DFT results

1. InGaZnO4 in the amorphous state, O atom (bonded to 2 Ga and 1 Zn; 3.05 Å from the defect) at an O vacancy (charge 0; the missing O was bonded to 2 In and 2 Zn; nearest metals In at 1.7 Å, Zn at 1.8 Å, In at 2.4 Å, Ga at 3.0 Å and Zn at 3.5 Å): HSE06 on r²SCAN geometries (remark: such values missed their lab check; a learned potential made the glass; includes a lasting rearrangement of the glass) ¹⁷O quadrupole coupling constant (C_Q) 4.53 MHz